Formula  Space group  Method  Computed cell absorber Eg [eV]
BeGeAsP  Cc, #9  HSE06, with r2SCAN's spin-orbit correction  1.32